First-principles data

According to HSE, N on S's site in AgCuHgGeS4 (I-4) (remark: further charges may be stable) has a transition level above valence band (0/-1) of 0.34 eV and a transition level below conduction band (0/-1) of 0.70 eV.